Simulation summary

PET-OMat-S (machine-learned potential) run on Au4Nb (I4/m, no. 87), uniaxially strained by -1.6% along [001] (remark: without LO-TO splitting) finished: ω_max(Γ) = 154 cm^-1
r2SCAN+D3(BJ) run on InGa5Te3Se3 (Cm) finished: lowest ω_opt(Γ) (< 0 if imaginary) = 42.55 cm^-1
AM05 run on B2 GaCo (remark: without LO-TO splitting) finished: ω_max(Γ) = 249 cm^-1
PBEsol run on Al3CaSr2 (P4/mmm, no. 123), using the Sr2CaMg3 cell parameters finished: ρλ product along [001] = 19.03 10⁻¹⁶ Ω m²
PBEsol run on Sn3SeS (Cmcm, no. 63) finished: lowest ω_opt(Γ) (< 0 if imaginary) = -55.30 cm^-1
r2SCAN+D3(BJ) run on elpasolite InNaCs2Br6 finished: static ε_r = 7.7
r2SCAN run on barium metatitanate (BaTiO3) (R-3, no. 148) finished: static ε_r = 16.8 [experimental value: BaTiO3 (P4mm): static permittivity = 1700 (poled ceramic)]
PBEsol run on Ca2SiGeO6 (Fm-3m, no. 225) finished: atomic volume = 9.7 A^3/atom